Calculations on a (1 1 0) slab of Au1 Ga2 Sc3 in P4/mmm, tetragonal (7.2 Å thick layer) with DFT-PBEsol yield a surface energy of 1.33 J/m².